First-principles data

## monoclinic Co5Pd3 in #12
PBEsol results
unit cell dimension a: 8.502 angstrom
length of lattice vector b: 2.604 angstrom
c: 8.946 angstrom
mass density: 10.48 g/cc
mean distance to the closest neighbouring atom: 2.507 angstrom
conventional unit cell angle β: 100.9 degrees

## rhombohedral NiBrI in #160, -1.5% isotropic strain within the (0001) plane
PBE+D3(BJ) results
unit cell dimension a: 3.727 angstrom
c: 18.46 angstrom
mass density: 5.957 g/cc
mean distance to the closest neighbouring atom: 2.594 angstrom
shortest I–neighbor distance in the first coordination shell: 2.654 angstrom
d_max from I to its first coordination shell: 2.654 angstrom

## cubic Fe5Co3 in #229
PBEsol results
unit cell dimension a: 5.606 angstrom
mass density: 8.598 g/cc
mean distance to the closest neighbouring atom: 2.427 angstrom

## hexagonal IrCo3 in #187, -1% isotropic strain within the (0001) plane
PBEsol results
unit cell dimension a: 2.556 angstrom
c: 8.095 angstrom
mass density: 13.38 g/cc
mean distance to the closest neighbouring atom: 2.459 angstrom
shortest Co–neighbor distance in the first coordination shell: 2.426 angstrom
d_max from Co to its first coordination shell: 2.584 angstrom

## orthorhombic CsRbAg4I6 in #38, +1.2% [010] uniaxial strain
PBEsol results
unit cell dimension a: 5.782 angstrom
length of lattice vector b: 11.33 angstrom
c: 13.92 angstrom
mass density: 5.136 g/cc
mean distance to the closest neighbouring atom: 2.972 angstrom
shortest I–neighbor distance in the first coordination shell: 2.773 angstrom

## tetragonal HoMn9Ge2 in #141
PBE results
unit cell dimension a: 9.911 angstrom
c: 6.371 angstrom

## BaSrTi2O6 in I4mm
PBEsol results
unit cell dimension a: 5.567 angstrom
c: 7.941 angstrom
mass density: 5.622 g/cc
mean distance to the closest neighbouring atom: 2.088 angstrom

## monoclinic Zr3Ge3N8 in #5, +0.5% isotropic strain within the (100) plane
r²SCAN results
unit cell dimension a: 9.631 angstrom
length of lattice vector b: 7.595 angstrom
c: 6.826 angstrom
mass density: 5.587 g/cc
mean distance to the closest neighbouring atom: 1.892 angstrom
shortest Zr–neighbor distance in the first coordination shell: 2.019 angstrom